Simulation summary

* InPd5Te (P4/mmm, #123): DFT (r2SCAN) enthalpy of formation -0.4 eV per atom
* RbPb2UBr8 (P2/m): r2SCAN+U enthalpy of formation -1.4 eV per atom
* Pb3Po2At2 (C2/m): r2SCAN+rVV10 enthalpy of formation -0.4 eV per atom
* Na2Tl2B10O17 (C2/c): DFT (r2SCAN) enthalpy of formation -2.4 eV per atom